When BaTeO4 [I41/a] is calculated with DFT-r2SCAN, the ΔHf is -1.9 eV/atom.
When monoclinic Rb3NaBe4As4 [Cm, #8] is calculated with r²SCAN+rVV10, the ΔHf is -0.5 eV/atom.
We ran optB86b-vdW on orthorhombic PbSnBr4 [Pmn21, #31] and found that its ΔHf is -0.9 eV/atom.
We ran DFT-r2SCAN on hexagonal UIrIn [P-62m, #189] and found that its ΔHf is -0.6 eV/atom.
When NaClO4·H2O [C2/c] is calculated with r²SCAN+rVV10, the ΔHf is -0.8 eV/atom. Experiment gives NaClO4(H2O) (monoclinic, C2/c) a formation enthalpy of -678 kJ/mol (298 K).
When triclinic Li2Pd2O3 [P-1, #2] is calculated with DFT-r2SCAN, the ΔHf is -1.2 eV/atom.
We ran DFT-r2SCAN on triclinic RbCo4O8 [P-1, #2] and found that its ΔHf is -1.3 eV/atom.
When monoclinic Ca2VReO6 [P21/c, #14] is calculated with r²SCAN+U, the ΔHf is -2.7 eV/atom.
We ran r²SCANh on monoclinic TiBO3 [C2/c, #15] and found that its ΔHf is -2.9 eV/atom.
When rhombohedral Y3Mn3Te8 [R-3m, #166] is calculated with DFT-PBE, the ΔHf is -0.8 eV/atom.
We ran DFT-PBEsol on NiAs-type NiBi [P63/mmc] and found that its ΔHf is -0.1 eV/atom. When it is measured, the formation enthalpy is -1.85 kcal/mol (298 K).
We ran DFT-r2SCAN on hexagonal Mg3FeH6 [P63/mmc, #194] and found that its ΔHf is -0.2 eV/atom.
When monoclinic La2NiTcO6 [P21/c, #14] is calculated with r²SCAN+U, the ΔHf is -2.8 eV/atom.
We ran DFT-r2SCAN on cubic NdRh6PbB2 [Fm-3m, #225] and found that its ΔHf is -0.5 eV/atom.
We ran DFT-r2SCAN on ZrOsP [Pnma] and found that its ΔHf is -1.0 eV/atom.
We ran r²SCAN+rVV10 on MnFeSbO6 [P42nm] and found that its ΔHf is -1.8 eV/atom.
When orthorhombic RbLiAl2Se4 [Ima2, #46] is calculated with HSEsol, the ΔHf is -1.2 eV/atom.
When orthorhombic SrCoS2 [Cmcm, #63] is calculated with r²SCAN+rVV10, the ΔHf is -1.4 eV/atom.
We ran DFT-r2SCAN on cubic Rb2HgTe [Fm-3m, #225] and found that its ΔHf is -0.9 eV/atom.
When tetragonal RbNa2CoO4 [I-42m, #121] is calculated with DFT-PBE, the ΔHf is -1.2 eV/atom.
We ran DFT-r2SCAN on hexagonal CeBr3 [P63/m, #176] and found that its ΔHf is -2.2 eV/atom. In the lab, it shows a formation enthalpy of -891.4 kJ/mol (298 K).
We ran r²SCANh on triclinic LiLu5Ti2O12 [P-1, #2] and found that its ΔHf is -3.6 eV/atom.
We ran DFT-PBE on monoclinic Hf2GeO6 [C2/c, #15] and found that its ΔHf is -2.8 eV/atom.
We ran DFT-r2SCAN on K2MnBr6 [I4/m] and found that its ΔHf is -1.4 eV/atom.
When T-La2CuO4 [I4/mmm] is calculated with r²SCAN+rVV10, the ΔHf is -2.9 eV/atom.
We ran r²SCAN+rVV10 on NbReO6 [P21/m] and found that its ΔHf is -2.1 eV/atom.
When KNaV2N4 [Pmma] is calculated with r²SCAN+rVV10, the ΔHf is -0.9 eV/atom.
We ran DFT-r2SCAN on orthorhombic BaSrSiO4 [Pnma, #62] and found that its ΔHf is -3.3 eV/atom.
When rhombohedral K3BP2 [R-3c, #167] is calculated with DFT-PBE, the ΔHf is -0.4 eV/atom.
When tetragonal FeRuSbO6 [P42nm, #102] is calculated with r²SCAN+U, the ΔHf is -1.5 eV/atom.
We ran DFT-r2SCAN on BaAlBO4 [I-4] and found that its ΔHf is -3.1 eV/atom.
We ran HSE06+D3 on monoclinic Hg4CdO5 [C2, #5] and found that its ΔHf is -0.4 eV/atom.